Relaxed structures from a DFT study of the ligand transfer Cl* + HI → I* + HCl, which hands I to a top Cu atom (originally bonded to 3 Cl) on CuCl(110)

They can include metastable forms and reference structures, such as a clean host or a free molecule. Learned potentials proposed many of the starting structures, and made any amorphous part.

A slab (Cl40Cu40HI), relaxed in r2SCAN+rVV10 with the first 32 atoms held:
82
Lattice="13.0353 0 0 -4.3451 12.2898 0 0 0 25" pbc="T T F"
Cl 12.092 0.632 6
Cl 7.573 3.756 6.148
Cl -0.889 9.803 6.06
Cl 0.627 3.82 6.333
Cl 3.107 6.953 6.313
Cl 5.099 0.715 6.448
Cl 9.608 7.147 6.45
Cl 5.309 10.296 6.463
Cu 8.016 5.711 7.099
Cu 1.366 5.764 7.077
Cu 10.294 0.225 7.223
Cu 11.758 2.483 7.181
Cu 5.871 2.699 7.224
Cu 3.611 8.974 7.188
Cu -2.691 9.455 7.329
Cu -1.094 11.67 7.266
Cu 2.145 3.43 7.918
Cu 6.045 8.844 7.964
Cu 6.531 0.424 8.143
Cu -1.965 7.074 8.071
Cl 1.945 0.923 8.221
Cl 4.275 4.064 8.2
Cu 4.342 6.754 8.201
Cu 12.612 0.35 8.257
Cu 8.169 3.28 8.26
Cl 10.572 4.003 8.264
Cu -0.366 9.421 8.283
Cl 8.449 10.142 8.255
Cl 1.986 10.181 8.281
Cl 8.697 0.835 8.622
Cl 6.624 6.789 8.587
Cl 0.17 7.002 8.607
Cu 11.815 2.805 9.72
Cu 5.512 2.906 9.732
Cu 3.325 9.026 9.704
Cu -3.207 9.332 9.861
Cu -1.219 12.202 9.864
Cl 0.995 3.746 10.035
Cl 5.442 9.912 10.135
Cl 5.34 0.691 10.239
Cl 9.85 6.971 10.176
Cl 3.233 6.827 10.262
Cl 11.855 0.639 10.375
Cl 7.577 3.811 10.37
Cl -1.057 9.971 10.388
Cu 1.063 5.929 10.709
Cu 5.291 12.113 10.728
Cu 7.853 6.086 10.812
Cl 2.197 0.856 11.922
Cl 4.383 3.723 11.897
Cl 11.071 3.897 11.876
Cl 2.283 9.908 11.883
Cl 8.629 9.977 11.949
Cu 2.069 3.622 12.069
Cl 6.32 6.995 12.241
Cl -0.176 7.088 12.235
Cu 6.281 9.463 12.2
Cl 8.394 0.807 12.306
Cu 10.493 6.275 12.273
Cu 1.741 12.129 12.331
Cu 0.135 0.241 12.44
Cu 8.925 4.024 12.362
Cu 3.829 5.831 12.358
Cu 0.171 9.689 12.56
Cu 1.429 5.808 13.238
Cu 9.692 8.558 13.248
Cu -0.718 2.563 13.281
Cu 8.17 6.307 13.327
Cu 3.944 9.412 13.255
Cu 5.383 11.608 13.259
Cu -0.677 11.991 13.281
Cu 5.432 3.198 13.904
Cl 11.664 0.588 14.028
Cl 3.131 7.17 14.008
Cl -1.455 10.007 14.018
Cl 1.011 3.757 14.075
Cl 7.559 4.069 14.077
Cl 5.338 0.893 14.171
Cl 10.026 6.787 14.501
Cl 5.753 9.748 14.455
H 3.817 5.535 15.426
I 4.31 4.106 16.064

A slab (Cl40Cu40HI), relaxed in r2SCAN+rVV10 with the first 32 atoms held:
82
Lattice="13.0353 0 0 -4.3451 12.2898 0 0 0 25" pbc="T T F"
Cl 12.092 0.632 6
Cl 7.573 3.756 6.148
Cl -0.889 9.803 6.06
Cl 0.627 3.82 6.333
Cl 3.107 6.953 6.313
Cl 5.099 0.715 6.448
Cl 9.608 7.147 6.45
Cl 5.309 10.296 6.463
Cu 8.016 5.711 7.099
Cu 1.366 5.764 7.077
Cu 10.294 0.225 7.223
Cu 11.758 2.483 7.181
Cu 5.871 2.699 7.224
Cu 3.611 8.974 7.188
Cu -2.691 9.455 7.329
Cu -1.094 11.67 7.266
Cu 2.145 3.43 7.918
Cu 6.045 8.844 7.964
Cu 6.531 0.424 8.143
Cu -1.965 7.074 8.071
Cl 1.945 0.923 8.221
Cl 4.275 4.064 8.2
Cu 4.342 6.754 8.201
Cu 12.612 0.35 8.257
Cu 8.169 3.28 8.26
Cl 10.572 4.003 8.264
Cu -0.366 9.421 8.283
Cl 8.449 10.142 8.255
Cl 1.986 10.181 8.281
Cl 8.697 0.835 8.622
Cl 6.624 6.789 8.587
Cl 0.17 7.002 8.607
Cu 11.811 2.807 9.723
Cu 5.526 2.927 9.728
Cu 3.285 9.029 9.738
Cu -1.276 12.131 9.849
Cu -3.218 9.346 9.872
Cl 1.002 3.739 10.045
Cl 5.43 9.904 10.132
Cl 5.301 0.706 10.204
Cl 9.856 6.974 10.174
Cl 3.257 6.824 10.278
Cl 11.86 0.639 10.376
Cl 7.583 3.818 10.37
Cl -1.051 9.933 10.396
Cu 1.121 5.921 10.739
Cu 5.293 12.102 10.719
Cu 7.856 6.101 10.796
Cl 2.217 0.804 11.917
Cl 4.396 3.707 11.91
Cl 11.062 3.894 11.883
Cl 2.247 9.991 11.894
Cl 8.632 9.958 11.959
Cu 2.066 3.677 12.074
Cu 6.085 0.024 12.249
Cl 6.316 6.979 12.234
Cl -0.169 7.051 12.242
Cu 6.265 9.474 12.198
Cl 8.401 0.849 12.283
Cu 10.503 6.268 12.267
Cu 8.92 4.053 12.377
Cu 3.876 5.814 12.431
Cu 0.147 0.247 12.453
Cu 0.149 9.55 12.539
Cu 3.913 9.388 13.24
Cu 5.34 11.607 13.243
Cu -0.69 11.9 13.228
Cu -0.687 2.574 13.297
Cu 1.485 5.835 13.307
Cu 8.175 6.368 13.305
Cu 9.727 8.559 13.267
Cu 5.747 2.793 13.557
Cl 11.643 0.601 13.998
Cl 3.148 7.226 13.982
Cl -1.427 9.932 14.047
Cl 1.029 3.764 14.081
Cl 7.534 4.034 14.08
Cl 5.333 0.717 14.256
Cl 5.74 9.763 14.434
Cl 10.012 6.744 14.498
H 4.809 3.442 14.962
I 4.225 4.184 16.343

A slab (Cl39Cu40I), relaxed in r2SCAN+rVV10 with the first 32 atoms held:
80
Lattice="13.0353 0 0 -4.3451 12.2898 0 0 0 25" pbc="T T F"
Cl 12.092 0.632 6
Cl 7.573 3.756 6.148
Cl -0.889 9.803 6.06
Cl 0.627 3.82 6.333
Cl 3.107 6.953 6.313
Cl 5.099 0.715 6.448
Cl 9.608 7.147 6.45
Cl 5.309 10.296 6.463
Cu 8.016 5.711 7.099
Cu 1.366 5.764 7.077
Cu 10.294 0.225 7.223
Cu 11.758 2.483 7.181
Cu 5.871 2.699 7.224
Cu 3.611 8.974 7.188
Cu -2.691 9.455 7.329
Cu -1.094 11.67 7.266
Cu 2.145 3.43 7.918
Cu 6.045 8.844 7.964
Cu 6.531 0.424 8.143
Cu -1.965 7.074 8.071
Cl 1.945 0.923 8.221
Cl 4.275 4.064 8.2
Cu 4.342 6.754 8.201
Cu 12.612 0.35 8.257
Cu 8.169 3.28 8.26
Cl 10.572 4.003 8.264
Cu -0.366 9.421 8.283
Cl 8.449 10.142 8.255
Cl 1.986 10.181 8.281
Cl 8.697 0.835 8.622
Cl 6.624 6.789 8.587
Cl 0.17 7.002 8.607
Cu 11.761 2.797 9.74
Cu 5.502 2.927 9.75
Cu 3.259 9.038 9.761
Cu -1.278 12.096 9.829
Cu -3.199 9.37 9.868
Cl 0.973 3.736 10.015
Cl 5.417 9.898 10.124
Cl 5.307 0.695 10.197
Cl 9.871 6.974 10.184
Cl 3.249 6.824 10.275
Cl 11.86 0.635 10.374
Cl 7.579 3.829 10.374
Cl -1.031 9.913 10.408
Cu 1.114 5.911 10.728
Cu 5.296 12.09 10.712
Cu 7.873 6.108 10.814
Cl 2.232 0.794 11.9
Cl 4.294 3.71 11.863
Cl 11.06 3.885 11.918
Cl 2.256 10.01 11.933
Cl 8.632 9.975 11.947
Cu 1.839 3.564 12.074
Cl 6.336 7.018 12.223
Cu 6.268 9.511 12.192
Cu 6.077 0.155 12.274
Cl 8.407 0.86 12.26
Cu 10.499 6.242 12.272
Cl -0.129 7.028 12.265
Cu 8.866 4.015 12.373
Cu 3.968 5.86 12.396
Cu 0.159 0.323 12.463
Cu 0.178 9.509 12.575
Cu 9.685 8.539 13.231
Cu 5.354 11.644 13.241
Cu -0.716 11.863 13.23
Cu -0.513 2.683 13.288
Cu 1.561 5.832 13.263
Cu 8.166 6.28 13.342
Cu 3.93 9.39 13.258
Cu 5.607 2.653 13.364
Cl 11.647 0.724 13.97
Cl 3.233 7.191 14.015
Cl -1.439 9.897 14.032
Cl 1.202 3.788 14.204
Cl 5.276 0.649 14.316
Cl 5.766 9.816 14.434
I 7.481 3.943 14.461
Cl 10.062 6.782 14.486

A slab (Cl40Cu40HI), relaxed in r2SCAN+rVV10 with the first 32 atoms held:
82
Lattice="13.0353 0 0 -4.3451 12.2898 0 0 0 25" pbc="T T F"
Cl 12.092 0.632 6
Cl 7.573 3.756 6.148
Cl -0.889 9.803 6.06
Cl 0.627 3.82 6.333
Cl 3.107 6.953 6.313
Cl 5.099 0.715 6.448
Cl 9.608 7.147 6.45
Cl 5.309 10.296 6.463
Cu 8.016 5.711 7.099
Cu 1.366 5.764 7.077
Cu 10.294 0.225 7.223
Cu 11.758 2.483 7.181
Cu 5.871 2.699 7.224
Cu 3.611 8.974 7.188
Cu -2.691 9.455 7.329
Cu -1.094 11.67 7.266
Cu 2.145 3.43 7.918
Cu 6.045 8.844 7.964
Cu 6.531 0.424 8.143
Cu -1.965 7.074 8.071
Cl 1.945 0.923 8.221
Cl 4.275 4.064 8.2
Cu 4.342 6.754 8.201
Cu 12.612 0.35 8.257
Cu 8.169 3.28 8.26
Cl 10.572 4.003 8.264
Cu -0.366 9.421 8.283
Cl 8.449 10.142 8.255
Cl 1.986 10.181 8.281
Cl 8.697 0.835 8.622
Cl 6.624 6.789 8.587
Cl 0.17 7.002 8.607
Cu 11.755 2.8 9.745
Cu 5.519 2.917 9.732
Cu 3.267 9.043 9.758
Cu -1.268 12.095 9.823
Cu -3.228 9.285 9.86
Cl 0.963 3.744 10.012
Cl 5.409 9.909 10.118
Cl 5.309 0.688 10.199
Cl 9.886 6.924 10.188
Cl 3.238 6.83 10.269
Cl 11.876 0.645 10.39
Cl 7.588 3.816 10.376
Cl -1.056 9.911 10.398
Cu 1.106 5.914 10.734
Cu 5.318 12.106 10.718
Cu 7.859 6.113 10.79
Cl 4.354 3.718 11.843
Cl 2.256 0.835 11.888
Cl 8.606 9.913 11.891
Cl 2.234 9.998 11.933
Cu 1.955 3.621 12.027
Cl 11.053 3.86 11.973
Cl 6.307 6.989 12.2
Cu 6.265 9.471 12.179
Cu 6.072 0.134 12.274
Cl 8.406 0.83 12.286
Cu 10.522 6.218 12.304
Cl -0.151 7.024 12.275
Cu 8.857 4.066 12.369
Cu 3.937 5.856 12.385
Cu 0.18 0.563 12.495
Cu 0.142 9.516 12.557
Cu 9.665 8.544 13.218
Cu 3.906 9.357 13.248
Cu 5.345 11.584 13.237
Cu -0.724 11.873 13.219
Cu 5.573 2.565 13.337
Cu 1.528 5.81 13.272
Cu 8.168 6.336 13.311
Cu -0.762 2.709 13.647
Cl 11.654 0.564 14
Cl 3.199 7.167 14.022
Cl -1.469 9.915 14.019
Cl 1.209 3.737 14.136
Cl 5.292 0.6 14.34
I 7.416 3.965 14.434
Cl 5.743 9.741 14.425
Cl 10.024 6.813 14.504
H 9.846 3.583 15.35
Cl 11.08 3.637 15.76

A slab (Cl40Cu40HI), relaxed in r2SCAN+rVV10 with the first 32 atoms held:
82
Lattice="13.0353 0 0 -4.3451 12.2898 0 0 0 25" pbc="T T F"
Cl 12.092 0.632 6
Cl 7.573 3.756 6.148
Cl -0.889 9.803 6.06
Cl 0.627 3.82 6.333
Cl 3.107 6.953 6.313
Cl 5.099 0.715 6.448
Cl 9.608 7.147 6.45
Cl 5.309 10.296 6.463
Cu 8.016 5.711 7.099
Cu 1.366 5.764 7.077
Cu 10.294 0.225 7.223
Cu 11.758 2.483 7.181
Cu 5.871 2.699 7.224
Cu 3.611 8.974 7.188
Cu -2.691 9.455 7.329
Cu -1.094 11.67 7.266
Cu 2.145 3.43 7.918
Cu 6.045 8.844 7.964
Cu 6.531 0.424 8.143
Cu -1.965 7.074 8.071
Cl 1.945 0.923 8.221
Cl 4.275 4.064 8.2
Cu 4.342 6.754 8.201
Cu 12.612 0.35 8.257
Cu 8.169 3.28 8.26
Cl 10.572 4.003 8.264
Cu -0.366 9.421 8.283
Cl 8.449 10.142 8.255
Cl 1.986 10.181 8.281
Cl 8.697 0.835 8.622
Cl 6.624 6.789 8.587
Cl 0.17 7.002 8.607
Cu 11.811 2.802 9.724
Cu 5.506 2.905 9.732
Cu 3.27 9.072 9.773
Cu -3.206 9.347 9.863
Cu -1.293 12.124 9.852
Cl 1.004 3.73 10.035
Cl 5.432 9.891 10.135
Cl 5.31 0.684 10.219
Cl 9.853 6.971 10.175
Cl 3.242 6.841 10.259
Cl 11.847 0.633 10.372
Cl 7.572 3.824 10.369
Cl -1.045 9.933 10.4
Cu 1.101 5.907 10.711
Cu 5.281 12.08 10.724
Cu 7.858 6.111 10.827
Cl 11.067 3.908 11.846
Cl 2.195 0.817 11.91
Cl 4.403 3.687 11.911
Cl 2.25 9.963 11.928
Cl 8.615 9.968 11.941
Cu 2.094 3.638 12.065
Cl -0.15 7.069 12.224
Cu 6.254 9.45 12.21
Cu 6.039 0.286 12.317
Cl 8.398 0.823 12.285
Cu 8.884 4.047 12.32
Cu 3.826 5.818 12.305
Cu 10.508 6.282 12.269
Cl 6.335 6.992 12.258
Cu 0.125 0.225 12.442
Cu 0.156 9.58 12.575
Cu 9.708 8.579 13.241
Cu -0.696 11.956 13.233
Cu -0.78 2.547 13.259
Cu 1.442 5.802 13.259
Cu 3.898 9.403 13.261
Cu 5.353 11.592 13.253
Cu 8.191 6.284 13.357
Cu 5.499 2.854 13.754
Cl 11.638 0.568 14.015
Cl 0.967 3.733 14.029
Cl 3.178 7.077 14.04
Cl -1.449 9.979 14.031
Cl 5.297 0.674 14.377
I 7.67 3.921 14.49
Cl 10.102 6.823 14.482
Cl 5.71 9.73 14.455
H 3.852 5.122 15.168
Cl 4.059 3.942 15.67
